Calculated properties

DFT (r2SCAN) gives cubic K₂Sn₂O₃ (3 1 0) (remark: may be polar) a surface energy σ of 0.59 J m-2.